Simulation summary

Q: What does r²SCAN+rVV10 give for NaK3Te4 [Immm]?
A: The calculated least direct gap is 0.70 eV and the calculated band gap with spin-orbit coupling is 0.11 eV.

Q: What does r²SCAN give for RhPtO4 [P2/m]?
A: The Curie temperature is 106 K, the mean field temperature is 192 K, the Curie Weiss temperature is 192 K and the magnon bandwidth is 210 meV.

Task: estimate the HSE result for ScAsO3 [C2/c].
Answer: calculated least direct gap 5.04 eV and calculated band gap with spin-orbit coupling 5.04 eV

Task: estimate the r²SCAN+rVV10 result for PuCsGeS4 [P-1].
Answer: electron density of states mass 9.1 m_e, effective density of conduction states at 300 K 6.9e+20 per cm³, distance to the next conduction band of its spin 0.08 eV, distance to the conduction bottom of the other spin 1.11 eV, hole mass 37 m_e and hole density of states mass 10 m_e

Q: What does r²SCAN give for La6Pt13In4 [Im-3m]?
A: The mean Bader charge (La) is 1.61 e, the mean Bader charge (Pt) is -0.93 e and the mean Bader charge (In) is 0.59 e.

Task: estimate the r²SCAN+rVV10 result for C10H14Cd2Cl4CuN4O8 [P-1].
Answer: mean Bader basin volume (Cl) 31.5 Å³

Task: estimate the r²SCAN+rVV10 result for PuLi2RbI6 [R3].
Answer: electron effective mass 49.00 electron masses

Task: estimate the r²SCAN+rVV10 result for Sb8Se9S3 [P-1].
Answer: electrons per atom (filled shells, Sb 5s) 1.9, band centre from the valence band top (filled shells, Sb 5s) -8.28 eV, electrons per atom (filled shells, Sb 5p) 2.5, electrons per atom (filled shells, Se 4p) 4.5, band centre from the valence band top (filled shells, Se 4p) -2.47 eV and electrons per atom (filled shells, S 3p) 4.6

Task: estimate the r²SCAN shifted to the HSE06 gap result for K2H5B [Imm2].
Answer: refractive index at 589 nm (along a) 1.62, refractive index at 589 nm (along b) 1.62 and refractive index at 589 nm (along c) 1.63

Q: What does r²SCAN+rVV10 give for GaAgPoSe [I212121]?
A: The states at Fermi level with spin-orbit coupling is 0.007 per eV per atom.

Q: What does r²SCAN+SOC give for Mg2SrSb2 [P-3m1]?
A: The valence split off energy is 0.65 eV, the valence spin splitting is 0.00 meV, the valence spin splitting coefficient α is 0.00 eV Å, the conduction spin splitting is 0.00 meV and the conduction spin splitting coefficient α is 0.00 eV Å.

Q: What does r²SCAN+rVV10 give for Ba4N2ICl [R-3m]?
A: The nearest neighbours (Ba–N) is 2.79 Å, the nearest neighbours (Ba–Cl) is 3.31 Å and the nearest neighbours (Ba–I) is 3.62 Å.

Task: estimate the r²SCAN+rVV10 result for C10H14O5 [P-1].
Answer: electron density of states mass 4.9 m_e, effective density of conduction states at 300 K 2.8e+20 per cm³, distance to the next conduction band 0.10 eV, hole mass 3.7 m_e, hole density of states mass 4.5 m_e and effective density of valence states at 300 K 2.4e+20 per cm³

Q: What does r²SCAN give for RhRuY [Imma]?
A: The reflectance (450 nm) is 61 %, the reflectance (550 nm) is 65 %, the reflectance (633 nm) is 68 % and the reflectance (650 nm) is 68 %.

Q: What does r²SCAN give for CuMg2La [Cmcm]?
A: The bulk modulus is 49 GPa.

Task: estimate the r²SCAN result for A15 PtTi3.
Answer: mean Bader charge (Ti) 0.93 e and mean Bader charge (Pt) -2.80 e